First-principles data

deprotonation of [Ag(HSO4)(H2O)3] to [Ag(SO4)(H2O)3]⁻ and H⁺ in aqueous solution, ligand, in any protonation state: sulfate / ωB97M-V/SMD//B3LYP-D4 with 12 explicit outer waters plus a DLPNO-CCSD(T) correction found without them (remark: the same calculation in ωB97M-V/SMD missed its lab check; the method's mean absolute error on like measurements is 1.9 log units) / acid ionization constant (pK_a) at 25 °C 2.2
gaseous Ga(NEt2)3, name: tris(diethylamido)gallium / PBE0-D3(BJ)//ωB97X-D3(BJ) / vertical IP 6.96 eV
Si(111), with one Cl on each top Si atom, after replacing 7.8 Cl per nm² by F, 1.15 nm² cell / r2SCAN+rVV10 / pre-modification mean Bader charge of surface Si that becomes bonded to 1 added F 0.71 e / mean atoms-in-molecules (AIM) Bader charge after the modification for surface Si having 1 added F in its coordination shell 0.88 e / initial mean bond distance to back-bonded Si neighbors, intact bonds, for surface Si that takes up 1 added F 2.349 Å / ⟨d(Si–Si)⟩ of the intact back bonds after modification for surface Si bonded to 1 of the added F atoms 2.344 Å
CaTiO3 with the perovskite structure, (110)-oriented film under 0% biaxial strain, space group P-1 / PBEsol (remark: not checked against measurements) / strain energy relative to the unstrained cell 2.9 meV per formula unit / average in-plane stress (tensile positive) -0.2 GPa